Simulation summary

TiN(111), with a full layer of O in the places of the next N, and H on one O in three, carrying the product of O-H* + CoCp2 → O-Co(C5H5)* + CpH, reaction Co(C5H5)* + H2 → CoH(C5H5)* + H* (with that H on an atom that held the fragment), in-plane cell area 0.93 nm², pressure of the gas 10 Pa by transition-state theory on r2SCAN+rVV10 (remark: not checked against measurements; the precursor's own reaction is doubtful; the reference surface isn't in its lowest form; with estimated vibrations) => log10 of the prefactor of the reaction from the adsorbed state in s⁻¹ at 250 °C 9.7, log10 of the surface reaction rate constant relative to the adsorbed state, k in s⁻¹, T = 250 °C 5.9
clean tungsten (110) surface, reaction [C11H26NSi]* + Hf(NMe2)4 → NMe2* + [C11H26NSi]Hf(NMe2)3* (Hf(NMe2)4 = tetrakis(dimethylamido)hafnium) at a full inhibitor layer of (dimethylamino)dimethyl(octyl)silane (bound by SiMe2(nOct)(NMe2) → SiC11H26N* + CH3*; 1.3 per nm²), in-plane cell area 1.48 nm², pressure of the gas 10 Pa by transition-state theory on r2SCAN+rVV10 (remark: not checked against measurements; from a constrained structure, not a true saddle; with estimated vibrations) => log10 of the prefactor of the reaction from the adsorbed state in s⁻¹ at 250 °C 8.5, log10 of the surface reaction rate constant relative to the adsorbed state, k in s⁻¹, T = 250 °C -15.8